First-principles data

r²SCAN gives an isolated [110] wire in vacuum, 0.64 nm in diameter, of AlMo₃ (Pm-3n) (15 atoms per repeat, as Al4Mo11) a mean relative bond-length change Δd/d_0 on relaxing the ideal bulk-truncated structure of -2.7 % and a greatest width of the nanowire between atomic centres of 5.2 Å.
r²SCAN predicts that a free-standing 1.03 nm diameter [10-10] nanowire of Pd2Al3 (P-3m1) (38 atoms per repeat, as Al22Pd16) has a mean relative bond-length change Δd/d_0 on relaxing the ideal bulk-truncated structure of -1.2 % and a greatest width of the nanowire between atomic centres of 9.6 Å.